DFT results

* LuFeNO (P4/mmm): GGA-PBEsol magnetic moment 1.0 μ_B/atom
* Li2CdSnS3Se (Cm): WC conduction-band effective mass 0.22 m_e
* MgCdZnO3 (P63mc): GGA-PBEsol bulk modulus B 117 GPa
* Ta4Cr3 (P6/mmm): PET-OMat-S (machine-learned potential) single-crystal elastic constant C44 85.52 GPa, VRH Poisson's ratio 0.316, vL (polycrystal) 5.075 km/s, transverse sound velocity vt of the polycrystalline aggregate 2.632 km/s, Debye temperature from elastic wave velocities 351.7 K